Computed values

Calculations on LiGaAsCl (I2_12_12_1) (biaxial ε_∥ = -2%, (010) plane) with DFT-PBEsol yield a volume of 21.6 A^3/atom. Calculations on AlIn3PSb3 (R3m) with PET-OMat-S+D3(BJ) (machine-learned potential) yield a volume of 30.9 A^3/atom.